Simulation summary

When YZrZn2 [No. 225] is calculated with DFT (PBEsol) (remark: without LO-TO splitting), the highest zone-center phonon frequency is 192 cm-1.